Simulation summary

1. NH adsorbed on Co/Si-terminated CoSi2(110), supercell area of 1.21 nm²: rev-vdW-DF2 (remark: the surface itself rearranges; at best metastable in rev-vdW-DF2) electron work function at a surface coverage of 12.4 nm⁻² 3.02 eV, Bader net charge per adsorbed species (mean) at 12.4/nm² -1.45 e